{"formula": "GaCu₂AsSe₄ (100)", "sg": "I4̄2m, #121", "case": "d_slab = 14.2 Å", "xc": "N12-SX", "calculated electronic band gap [eV]": 0.4}
{"formula": "Ni₂CoSi₆ (100)", "sg": "C2/m, #12", "case": "d_slab = 3.8 Å", "xc": "PBEsol", "calculated electronic band gap [eV]": 0.0}
{"formula": "Ru₅Cr₈", "case": "(10-11) film, slab thickness of about 8 Å", "xc": "HSE06", "calculated electronic band gap [eV]": 0.0}
{"formula": "Pd₆BC", "sg": "P312, #149", "xc": "HSE06", "calculated electronic band gap [eV]": 0.0}